Computed values

Crystal & Space group & Theory & Result \\
\hline
C$_{2}$H$_{6}$N$_{8}$O$_{5}$ & P$\bar{1}$ & r2SCAN+rVV10 & hull distance 690 meV per atom; cohesion energy 3.92 eV atom⁻¹; crystallographic density D$_{x}$ 1.91 g/cm³ \\
MnScSn$_{2}$Te$_{5}$ & Cmc2$_{1}$ & r2SCAN+rVV10 & unsigned quadrupole coupling constant (QCC) of Sc 8.86 MHz; Sc NQR frequency ν$_{NQR}$ (highest line) 1.89 MHz \\
magnesium orthovanadate & R$\bar{3}$m & r2SCAN shifted to the HSE06 gap & photon energy at which the direct absorption coefficient reaches 1 μm⁻¹ 5.16 eV; calculated E$_{onset}$ − E$_{g}$ 0.19 eV; photon energy at which the direct absorption coefficient reaches 10 μm⁻¹ 5.30 eV; direct absorption coefficient at 589 nm 0.00 per μm; ideal PCE at 0.5 μm absorber thickness (direct transitions only) 0.0 % \\
Gd3TaO7 & P-1 & r²SCAN & mean Gd Bader volume 14.6 Å^3; mean Ta Bader volume 9.0 Å^3; mean O Bader volume 14.1 Å^3 \\
C14H17NO & P-1 & r2SCAN+rVV10 & electric field gradient V$_{zz}$ at O 19.9 ×10²¹ V/m²; EFG asymmetry (O) 0.64; unsigned quadrupole coupling constant (QCC) of O 12.3 MHz; O NQR frequency ν$_{NQR}$ (highest line) 3.47 MHz; electric field gradient V$_{zz}$ at N -10.1 ×10²¹ V/m²; EFG asymmetry (N) 0.83 \\
Y$_{6}$CoS$_{4}$ & Cmcm & r²SCAN & mean Bader effective charge Q$_{B}$ of Y 1.54 e; mean Bader effective charge Q$_{B}$ of Co -2.57 e; mean Bader effective charge Q$_{B}$ of S -1.67 e \\
Y$_{3}$Cu$_{2}$Al$_{4}$ & C2/m & r²SCAN & mean Bader effective charge Q$_{B}$ of Y 1.57 e; mean Bader effective charge Q$_{B}$ of Cu -1.66 e; mean Bader effective charge Q$_{B}$ of Al -0.35 e \\
Li$_{2}$CeCmMo$_{4}$O$_{16}$ & P$\bar{4}$ & r2SCAN+U & hull distance 10 meV per atom; crystallographic density D$_{x}$ 5.53 g/cm³; total moment μ$_{tot}$ 8 μB per formula unit \\
C14H34B18CoOS4 & P1 & r2SCAN+rVV10 & mean Bader effective charge Q$_{B}$ of Co 0.52 e; mean Bader effective charge Q$_{B}$ of H -0.26 e; mean Bader effective charge Q$_{B}$ of B 0.79 e; mean Bader effective charge Q$_{B}$ of C -0.44 e; mean Bader effective charge Q$_{B}$ of O -1.41 e; mean Bader effective charge Q$_{B}$ of S 0.36 e \\
Sc5Ni4Ge4Si2 & Immm & r²SCAN & Ni–Si nearest-neighbor distance 2.32 Å; Ni–Ge nearest-neighbor distance 2.36 Å; Sc–Si nearest-neighbor distance 2.66 Å; Sc–Ge nearest-neighbor distance 2.67 Å \\
Ca$_{3}$InN$_{3}$ & P6$_{3}$/m & r²SCAN & conduction-band effective mass 0.25 m_0 \\
La3Mg2Al & P-3m1 & r²SCAN & electric field gradient V$_{zz}$ at Mg 0.08 ×10²¹ V/m²; EFG asymmetry (Mg) 0.00; unsigned quadrupole coupling constant (QCC) of Mg 0.372 MHz; Mg NQR frequency ν$_{NQR}$ (highest line) 0.112 MHz; electric field gradient V$_{zz}$ at Al -0.11 ×10²¹ V/m²; EFG asymmetry (Al) 0.00 \\
SrLaRh$_{2}$In$_{4}$ & Amm2 & r²SCAN & interband ε$_{2}$ averaged over 800–2500 nm 29 \\
CaYbBr$_{4}$ & Cmmm & r2SCAN+rVV10 shifted to the HSE06 gap & n(0) 1.75; optical dielectric constant 3.06; index of refraction n for 589 nm light 1.79; birefringence Δn at long wavelengths 0.036; Δn(589 nm) 0.044; Abbe coefficient 25 \\
LiBC2O4F2 & Cmcm & r2SCAN shifted to the HSE06 gap & photon energy at which the direct absorption coefficient reaches 1 μm⁻¹ 5.77 eV; calculated E$_{onset}$ − E$_{g}$ 0.18 eV; photon energy at which the direct absorption coefficient reaches 10 μm⁻¹ 6.76 eV; direct absorption coefficient at 589 nm 0.00 per μm; ideal PCE at 0.5 μm absorber thickness (direct transitions only) 0.0 % \\
In$_{2}$GaSnSe$_{6}$ & C2/c & r2SCAN+rVV10 & ΔE$_{f}$ -0.53 eV atom⁻¹ \\